Simulation summary

HfTi4MoSi4 [P4/m], +1.2% uniaxial strain along [110]; r²SCAN; N(E) within ~0.2 eV of EF 0.433 states/eV per atom; E_strain 1.642 meV/atom; uniaxial stress σ (positive in tension) 3.154 GPa
Ga₃AlNSb₃ [Pmm2]; PBEsol+D3; N(E) within ~0.2 eV of EF 0.139 states/eV per atom